Simulation summary

DFT-HSE06 run on wurtzite AlN (P63mc), Zr on Al's site next to Zr on Al's site, charge -1, spin 1/2, about Cs symmetry, nucleus: N with 3 Al at 1.87 to 1.88 Å and 2 Zr at 2.17 to 2.62 Å, 2.62 Å from the atom with the most spin finished: ¹⁴N principal hyperfine coupling constant (smallest in magnitude) = 1.64 MHz, ¹⁴N HFC principal value Aii (second largest in magnitude) = -2.62 MHz, ¹⁴N hyperfine A-tensor eigenvalue with the largest absolute value = -3.08 MHz, core-polarization contribution to the ¹⁴N isotropic hyperfine coupling constant = -1.07 MHz